Computed values

monoclinic PtNi3Ge2Si2 (#6), +1.5% (100) biaxial strain
functional: PBE
maximum first-shell bond length around platinum: 2.898 Å
strain perpendicular to the (100) plane: -1.394 %

orthorhombic MnPdPtNi (#47), 16 GPa
functional: PBE
maximum first-shell bond length around platinum: 2.671 Å
(V − V0)/V0: -7.247 %